Calculated properties

| Formula | Space group | System | Functional | Result | expt. |
|---|---|---|---|---|---|
| Sn3V2O8 | - | isolated sheet, +2.4% equibiaxial in-plane strain | PBE | VBM depth below vacuum 5.65 eV | - |
| dhcp Al | P63/mmc, hexagonal | - | PBEsol | density ρ 2.757 g/cm³; nearest-neighbor distance averaged over all atoms 2.837 angstrom; a 2.837 angstrom; c 9.328 angstrom; average of the 12 shortest interatomic distances from the Al site 2.843 angstrom | Al (Fm-3m): density 2.7 g/cm³ (cast) |